Formula; Symmetry; Functional; NbCu2–NbAg2 mixing energy (P6/mmm endmembers as reference) [meV per atom]
NbCuAg; P63/mmc; RPA@r²SCAN; 28.52